First-principles data

Task: estimate the ωB97X-D3(BJ) result for gaseous Hf(NMe2)3(OMe)⁺ (doublet, cation of: tris(dimethylamido)(methoxo)hafnium).
Answer: highest dimethylamido-group spin population (Hirshfeld) 0.91 and Hirshfeld spin population of the methoxide ligand 0.00